Within HSE06 on r2SCAN geometries, an O atom (bonded to 1 Ga and 2 Zn; to 2 Ga and 2 Zn without the defect; 3.09 Å from the defect) at interstitial H (charge -1; as a hydroxyl; nearest metals Zn at 2.4 Å, Zn at 2.4 Å, Zn at 2.5 Å, Zn at 2.6 Å and Ga at 2.7 Å) in a-GaZnO (Ga:Zn = 1:1) (remark: such values missed their lab check; a learned potential made the glass; metals trap two of the electrons; includes a lasting rearrangement of the glass) is found to have a ¹⁷O C_Q of -4.58 MHz.
Lu on Hf's site next to Si on Hf's site in monoclinic HfO2 [P21/c] (charge 0, spin 1/2, about C1 symmetry, nucleus: Hf with 7 O at 2.05 to 2.23 Å, 2.16 Å from the atom with the most spin) was studied in PBEsol on HSE06 geometries (remark: a lower, rearranged state exists), where its local spin population from Voronoi analysis equals -0.003 electrons.
Within PBEsol ΔSCF on HSE06 geometries, a Hf atom (bonded to 8 O at 1.99 to 2.49 Å; 2.0 Å from the defect's centre; 5.3 Å into the amorphous HfO2 from the interface) at an O vacancy (charge +2; 3.7 Å into the amorphous HfO2 from the interface) in a stack of a-HfO₂/a-InGaZnO₄ stack (remark: atoms' shifts narrowly missed their lab check; one small model of the interface; includes a wider rearrangement of the stack; the frozen core made Hf's shifts 21% too large in test molecules) is found to have a Hf 4f CLS vs. mean BE inside defect-free a-HfO₂ of 0.40 eV, an initial-state Hf 4f CLS vs. the mean line of the defect-free a-HfO₂ interior of 0.45 eV and a Hf 4f final-state shift, referenced to the mean peak position in the interior of the pristine amorphous HfO₂ of -0.05 eV.
Within RPBE//rev-vdW-DF2, the reaction RuCl2(CO)3* → RuCl2(CO)2* + CO* on Al-terminated RuAl(100) precovered with 14.9 Al per nm² (1.07 nm² cell) (remark: the layer is metastable; only an estimate, as no saddle converged; further bonds break past the saddle) is found to have a saddle-point energy with respect to the gaseous reactant of -1.13 eV and a ΔETS relative to the clean surface (gas-phase reference for both) of 1.04 eV.
An O atom (bonded to 1 In and 2 Ga; 3.69 Å from the defect) at an O vacancy holding one H (charge -1; as H on metal; the missing O was bonded to 1 In and 2 Ga; nearest metals Ga at 1.8 Å, Ga at 2.0 Å, In at 2.5 Å, Zn at 3.3 Å and Ga at 3.4 Å) in amorphous indium gallium zinc oxide with an atomic ratio of In:Ga:Zn = 1:4:1 was studied in r²SCAN (remark: not checked against measurements; a learned potential made the glass; it may ionize in a larger cell; metals trap two of the electrons, and in HSE06 such forms are almost never as stable as charge +1; without the cell's charged background, about 0.2 eV higher per unit of positive charge; with the core hole its sign may differ), where its initial-state O 1s core-level binding energy shift relative to the O average in the defect-free film equals -0.17 eV and its initial-state contribution to the O 1s binding energy shift, referenced to the same atom with no defect present equals 0.06 eV.
A Cl atom (bonded to 2 Ga of the surface; one of 2 alike) of reacted Si2Cl6 (split into Cl4Si2 (on O) and 2 × Cl (on Ga)) on bare β-Ga₂O₃ (010) surface (coverage 0.73 per nm²) was studied in r2SCAN ΔSCF on r2SCAN+rVV10 geometries (remark: not checked against measurements; the surface is metastable, as it has a lower form; other products may be lower), where its chemical shift ΔEb of the chlorine 2p3/2 binding energy relative to chlorine bonded to silicon in Si₂Cl₆ vapour equals -1.17 eV, its initial-state contribution to the Cl 2p3/2 core-level shift relative to Cl bonded to Si in gas-phase Si₂Cl₆ equals 0.22 eV and its final-state contribution to the Cl 2p3/2 core-level shift relative to Cl bonded to Si in gas-phase Si₂Cl₆ equals -1.39 eV.
Zn₂SnO₄ (P₄₁₂₂) with H/(H+O) = 1.56% (7.7×10²⁰ cm⁻³) (periodic array of neutral dopants, site beside 3 Zn and 1 Sn, at the undoped r2SCAN lattice, site symmetry 1, no spin-orbit coupling) was studied in LAK on r2SCAN geometries (remark: not checked against measurements), where its Fermi velocity relative to that of the undoped band, corrected for supercell zone folding equals 0.84, its band-unfolding weight on the Fermi surface equals 86 %, its H-derived fraction of the band at the Fermi level EF equals 0.6 % and its fraction of the band on the replaced host atom prior to doping, at the Fermi surface equals 0.8 %.
Within HSE06 on r2SCAN geometries, a Zn atom (bonded to 4 O at 1.91 to 2.03 Å) in amorphous indium gallium zinc oxide with an atomic ratio of In:Ga:Zn = 1:2:1 (defect-free, quenched sample 8) (remark: such values missed their lab check; a learned potential made the glass) is found to have an electric quadrupole interaction constant C_Q(⁶⁷Zn) of 31.2 MHz.
Within r²SCAN, Ga at the Σ13 (431)[1̄11] symmetric tilt grain boundary in bcc Mo (substituting on the most compressed Mo site, one solute atom per 1.01 nm²) (remark: this method missed its lab check) is found to have an E_seg relative to a substitutional site in bulk Mo (negative if bound) of -0.45 eV.
Within r²SCAN, an O atom (bonded to 2 Ga and 1 Zn; 2.72 Å from the defect) at an O vacancy holding one H (charge +1; as H on metal; the missing O was bonded to 3 Ga; nearest metals Ga at 1.7 Å, Ga at 2.1 Å, Ga at 3.0 Å, Ga at 3.0 Å and Zn at 3.1 Å) in a-GaZnO (Ga:Zn = 2:1) (remark: not checked against measurements; a learned potential made the glass; without the cell's charged background, about 0.2 eV higher per unit of positive charge; with the core hole its sign may differ) is found to have an initial-state O 1s core-level binding energy shift relative to the O average in the defect-free film of 0.07 eV and an initial-state contribution to the O 1s binding energy shift, referenced to the same atom with no defect present of -0.14 eV.
the reaction Rh(cod)(Cp)* + H* → Rh(cod)* + CpH* on Rh(211) (cod: 1,5-cyclooctadiene) was studied in harmonic transition-state theory on r2SCAN+rVV10//rev-vdW-DF2 (remark: the same calculation in rev-vdW-DF2 missed its lab check on barriers; an adsorbate's ring lies on the surface, and has nearly left its metal; the saddle is only one stage's, and another may be higher; a lower path, on which other bonds change too, may exist; DFT didn't follow the whole path; the slab's lower magnetic state isn't used), where its log10 of the forward rate constant in s⁻¹ at 200 °C, per site at unit coverages equals 1.5, its log10 of the forward rate constant in s⁻¹ at 300 °C, per site at unit coverages equals 3.6 and its log10 of the forward rate constant in s⁻¹ at 400 °C, per site at unit coverages equals 5.0.
An O atom (bonded to 2 In and 2 Zn; to 2 In and 1 Zn without the defect; 3.11 Å from the defect) at an O vacancy holding one H (charge +1; as H on metal; the missing O was bonded to 2 In and 2 Zn; nearest metals In at 1.9 Å, Zn at 2.0 Å, Zn at 2.4 Å, In at 2.6 Å and Ga at 3.5 Å) in amorphous indium gallium zinc oxide with an atomic ratio of In:Ga:Zn = 5:1:3 was studied in r²SCAN (remark: not checked against measurements; a learned potential made the glass; without the cell's charged background, about 0.2 eV higher per unit of positive charge; with the core hole its sign may differ), where its initial-state O 1s core-level binding energy shift relative to the O average in the defect-free film equals 0.34 eV and its initial-state contribution to the O 1s binding energy shift, referenced to the same atom with no defect present equals 0.45 eV.
Within ωB97M-V/C-PCM//B3LYP-D4 with no outer waters, the aqueous equilibrium [Rh(H2O)6]³⁺ + CH2N5⁻ ⇌ [Rh(CH3N5)(OH)(H2O)4]²⁺ + H2O (ligand, in any protonation state: 5-aminotetrazolate) (remark: the same calculation in ωB97M-V/SMD missed its lab check) is found to have a binding constant expressed as log10 K at 25 °C of 32.3.
Within HSE06 ΔSCF on r2SCAN geometries, an O atom (neighbours In at 2.04 Å (which has 4 O), In at 2.10 Å (5 O), In at 2.10 Å (6 O); 2.86 Å from the defect) at an O vacancy holding one H (charge +1; as H on metal; the missing O was bonded to 4 In; nearest metals In at 2.0 Å, In at 2.3 Å, In at 2.4 Å, In at 2.8 Å and In at 4.0 Å) in In₂O₃ in the amorphous phase (remark: not checked against measurements; a learned potential made the glass; without the cell's charged background, about 0.2 eV higher per unit of positive charge) is found to have a ΔEB(O 1s) with respect to the pristine-film O average of -0.05 eV.
BP (F-43m) with a substitutional silicon concentration of 1.3×10²¹ cm⁻³ (3.12% of the boron sublattice) (periodic array of neutral dopants, at the undoped r2SCAN lattice, no spin-orbit coupling) was studied in r²SCAN (remark: the same calculation in HSE06 missed its lab check), where its optical mass for the same number of electrons added to the frozen bands of the undoped host equals 0.414 m_0 and its unscreened plasma frequency ħω_p (rigid-band model of the undoped host, same electron density) equals 2.11 eV.
Within r²SCAN, the complex formed by P on the Si site and Hf on the Si site in beta-Si₃N₄ (in its lowest form at each charge) (remark: not checked against measurements) is found to have an algebraically smallest eigenvalue of Pij, the elastic dipole tensor, in the -1 charge state with EF at the valence-band edge (positive if the crystal expands) of 3.8 eV, a median eigenvalue of Pij for q = -1 and EF = Ev (positive = lattice expansion) of 17.5 eV and an elastic dipole tensor, max. principal value (q = -1, EF at VBM, > 0 for expansion) of 39.5 eV.
Within rev-vdW-DF2, NiCl at Ni-terminated Ni₂Si(100) (δ phase, b < a < c axis convention) precovered by 15.3 Si per nm² (1.05 nm² cell) (remark: a bond is so stretched that an adsorbate may be little more than its pieces) is found to have a d_min(Ni–Si), adsorbate Ni to surface Si of 2.31 Å, a d_min(Ni_ads-Ni_surf) of 2.57 Å and a d_min(Cl–Si), adsorbate Cl to surface Si of 2.19 Å.
Within r²SCAN, the complex formed by a vacancy on the O sublattice and N on the O site in rhombohedral AlLaO₃ [No. 167] (charge -1, atom: Al with 1 N at 1.89 Å and 4 O at 1.89 to 1.92 Å, 1.9 Å from the defect) is found to have a ground-state q_Bader(Al) of 2.17 e and a Δq_Bader(Al) relative to the pristine bulk of -0.35 e.
iPrOH adsorbed on fluorinated wurtzite ZnO(10-10), with 11.9 F per nm² (coverage 0.75 per nm², intact) was studied in r2SCAN+rVV10 (remark: not checked against measurements; the surface is metastable, as it has a lower form; a bond of the surface opens), where its electronic adsorption energy ΔE_ads, exothermic negative equals -1.23 eV.
Within r2SCAN on HSE06 geometries, Ti on Hf's site next to a vacancy of O in HfSiO4 [I41/amd] (charge -2, spin 1, about Cs symmetry, nucleus: O with 1 Si at 1.61 Å, 1 Hf at 2.17 Å and 1 Ti at 2.21 Å, 2.21 Å from the atom with the most spin, mean of 2 alike) (remark: in a test radical the isotropic part was over 25% off the all-electron value) is found to have a Fermi contact hyperfine coupling a_iso of ¹⁷O of 1.16 MHz and a ¹⁷O anisotropic hfi parameter (A∥ − a)/2 of -0.62 MHz.
An ordered monolayer of the carboxylic acid C13H26O2 (R-COOH → RCOO* + ½ H2, R = dodecyl) on clean Pt(111) single-crystal surface (5 molecules per nm², 1 per cell) was studied in rev-vdW-DF2 (remark: this kind of calculation missed its lab check), where its ML thickness (top atom of uncoated substrate to top atom of film, leaving out H) equals 15.7 Å.
Within PBEsol ΔSCF on HSE06 geometries, a Ge atom (bonded to 1 O at 1.78 Å and 3 Ge at 2.47 to 2.54 Å; 1.5 Å from the defect's centre; 1.2 Å into the Ge from the interface) at an O vacancy (charge 0; 0.1 Å into the amorphous GeO2 from the interface) in a stack of GeO₂ layer on the (001) surface of germanium (remark: atoms' shifts narrowly missed their lab check; one small model of the interface) is found to have a ΔEB(Ge 2p) referenced to the mean EB inside the Ge without the defect of 0.54 eV, an initial-state component of the Ge 2p binding-energy shift, referenced to the average peak position inside the pristine germanium of 0.22 eV and a total minus initial-state Ge 2p binding energy shift, both relative to the interior average of the defect-free Ge of 0.32 eV.
The reaction Si-O + H2 → Si-H + H-O of one molecule with one Si-O bond in low-density non-crystalline SiO₂ (at one 1.61 Å bond picked as typical, with the attacked Si bonded to 4 O, and the leaving O to 2 Si at an angle of 125° to the bond) was studied in PBE0-D3(BJ) on r2SCAN+rVV10 geometries (remark: the glass is a bond-switching model; leaves out any barrier to the bond's final parting), where its theoretical zone-centre energy gap of the cell at the reaction's saddle point equals 7.12 eV.
gaseous AsH(OiPr)2 (name: diisopropoxyarsine) was studied in ωB97M-V//ωB97X-D3(BJ), where its contribution of arsenic 4p atomic orbitals to the molecular orbital holding the excess electron in the relaxed anion equals 74 %, its contribution of oxygen 2p atomic orbitals to the molecular orbital holding the excess electron in the relaxed anion equals 23 % and its rms radius of the added electron's orbital at the anion equilibrium geometry equals 1.8 Å.